Simulation summary

Within r2SCAN+rVV10, NaPbLaCl₆ [P6̄, hexagonal] is found to have a density ρ of 4.42 g/cc and a cohesive energy of 4.05 eV per atom.